Task: estimate the hybrid DFT (HSE06) result for CaMnSi (P4/nmm).
Answer: calculated smallest direct gap 0.46 eV

Q: What does r2SCANh give for SrNb2O4 (Pbcm, orthorhombic)?
A: The static εr is 11.4.

Task: estimate the hybrid DFT (HSE06) result for thallium bismuth disulfide (R-3m, rhombohedral).
Answer: calculated smallest direct gap 0.93 eV
As measured, it has a band gap of 0.4 eV.

Task: estimate the G0W0 from r2SCAN result for Pd2Si (I4/mmm).
Answer: hot-electron lifetime at 2 eV (G0W0) 7.7 fs, inelastic mean free path (IMFP) of 2 eV electrons from G₀W₀ 9.0 nm, inelastic mean free path (IMFP) of 5 eV electrons from G₀W₀ 1.8 nm, quasihole lifetime at 2 eV from one-shot GW 14.1 fs and G0W0 hole inelastic mean free path at 2 eV 7.8 nm